DFT results

1. cubic CsCdCl3 (Pm-3m), neutral vacant Cs site, cell size N_atoms = 35: hybrid DFT (HSE06) (remark: doubtful) net spin moment of the cell 0.250 μB, largest spin moment on one atom 0.010 μB
2. KNbO3 (Amm2), neutral Nb antisite on the K site, cell size N_atoms = 30: DFT (r2SCAN) (remark: doubtful: the moment doesn't fit the electron count, so bands are partly filled on this k-mesh) net spin moment of the cell 0.815 μB, largest spin moment on one atom 0.455 μB
3. Rb2As2SSe3 (P1), Pb on the As site (site 1 of 2), on 1 of 8 sublattice sites: MS-PBEl net spin moment of the cell 0.999 μB, largest spin moment on one atom 0.178 μB
4. InGaWO6 (P-42_1m), Zn on the Ga site, on 1 of 4 sublattice sites: vdW-DF-cx (remark: doubtful) net spin moment of the cell 0.158 μB, largest spin moment on one atom 0.016 μB
5. Rb3PoH (R-3m), neutral Rb self-interstitial, cell size N_atoms = 35: r2SCAN+D3(BJ)-ATM (remark: doubtful: the moment doesn't fit the electron count, so bands are partly filled on this k-mesh) net spin moment of the cell 0.750 μB, largest spin moment on one atom 0.101 μB
6. SiSe2 (P2_1/c), Nb on the Si site (site 2 of 2), on 1 of 8 sublattice sites: DFT (LDA) net spin moment of the cell 0.997 μB, largest spin moment on one atom 0.614 μB
7. HP-Bi2O3 (P31c), Pd substituting for Bi (5-fold site), 6.25% Pd: MS1 net spin moment of the cell 1.002 μB, largest spin moment on one atom 0.527 μB
8. Bi4Si3O12 (I-43d), Nb substituting for Bi, 1 in 8: DFT (LDA) net spin moment of the cell 2 μB, largest spin moment on one atom 0.844 μB
9. K2NaGaI4 (P2/m), Se on the I site (next to 2 Ga, 3 K and 1 Na), x_Se = 25%: DFT (r2SCAN) (remark: doubtful) net spin moment of the cell 0.200 μB, largest spin moment on one atom 0.067 μB
10. In7GaPAs7 (P1), neutral vacant As site (site 2 of 7), cell size N_atoms = 32: vdW-DF-cx (remark: doubtful) net spin moment of the cell 0.426 μB, largest spin moment on one atom 0.089 μB
11. BaAlSnH (P3m1), neutral vacant Sn site, cell size N_atoms = 36: TASK (remark: doubtful) net spin moment of the cell 0.500 μB, largest spin moment on one atom 0.031 μB
12. LuO2 (C2/m), Ti on the Lu site, on 1 of 8 sublattice sites: r2SCAN+rVV10 net spin moment of the cell 1 μB, largest spin moment on one atom 0.247 μB